{"formula": "Cd2Zn2S3Se", "sg": "R3m", "case": "neutral Cd vacancy (site 1 of 2), 32-atom cell", "xc": "r2SCAN+D3(BJ)", "remark": "doubtful: the moment doesn't fit the electron count, so bands are partly filled on this k-mesh", "total magnetization of the cell [Bohr magnetons]": 1.542, "maximum local spin moment [Bohr magnetons]": 0.216}
{"formula": "WMo2Cr", "sg": "F-43m", "xc": "r2SCAN-L", "remark": "doubtful", "net magnetic moment μ [μ_B/atom]": 0.1}
{"formula": "Cs2TcCl4I2", "sg": "I4/mmm", "xc": "LDA", "DOS within ~0.4 eV of E_F [states/eV per atom]": 0.874}
{"formula": "NbCoAl", "sg": "Pnma", "case": "(010) surface, 3.9 Å film", "xc": "PET-OMat-S (machine-learned potential)", "surface energy γ [J m-2]": 2.0}
{"formula": "CaTi2Ir2 (100) surface", "sg": "I4/mmm", "case": "6.3 Å slab", "xc": "MACE-MPA-0 (machine-learned potential)", "surface energy γ [J m-2]": 1.5}
{"formula": "In5GaTe4Se2", "sg": "P3m1", "case": "Va_Te^{×} defect (site 4 of 4), 36-atom simulation cell", "xc": "r²SCAN", "DOS within ~0.4 eV of E_F [states/eV per atom]": 0.337}
{"formula": "Ru3Ir3Co (11-20) surface", "sg": "R3m", "case": "4.0 Å slab", "xc": "PBEsol", "DOS within ~0.2 eV of E_F [states/eV per atom]": 1.284, "spin polarization near the Fermi level [%]": -12.93, "maximum local spin moment [Bohr magnetons]": 1.746}
{"formula": "Ca3Pd4Al4", "sg": "I-42m", "xc": "HSE06", "DOS within ~0.4 eV of E_F [states/eV per atom]": 0.410}